Simulation summary

[CCSD(T)//ωB97X-D3(BJ)] the gas-phase dissociative electron attachment e⁻ + CuH(vtms) → CuH⁻ + SiMe3(vinyl), vtms: vinyltrimethylsilane (remark: not checked against measurements): minimum energy thermochemically required for the reaction at 0 K = 1.00 eV
[LDA on r2SCAN+rVV10 geometries] a free-standing (111) film of 6 cation layers cut from polar orthorhombic (Pca21) Hf0.5Zr0.5O2, polar axis c, Hf and Zr in alternate planes, with 1 × (OH⁻ added on the positive face and H⁺ added on the negative face), doped with 2 Y for Hf and 1 O vacancy per 45 Å² cell, dopants in the outermost cation layer at the polarization's negative face (remark: the same calculation in r2SCAN+rVV10 missed its lab check; includes a lasting rearrangement of the host; the doped film is only metastable with the dopants in the middle): Y segregation energy relative to the slab centre (negative if favourable) = -0.736 eV per Y